Calculated properties

formula, system, method, e²qQ/h for ¹⁷O [MHz], atomic spin population (Voronoi partitioning) [electrons]
alpha-quartz silica, "Hf substitutional on Si next to an O interstitial, charge -1, spin 1/2, about C1 symmetry, nucleus: O with 2 Si at 1.59 to 1.61 Å, 2.61 Å from the atom with the most spin", r2SCAN on HSE06 geometries, -5.45, 0.019
baddeleyite-type hafnium oxide, "Hf interstitial, charge -1, spin 1/2, about C1 symmetry, nucleus: O with 4 Hf at 2.10 to 2.26 Å, 3.26 Å from the atom with the most spin", r2SCAN on HSE06 geometries, -1.01, 0.062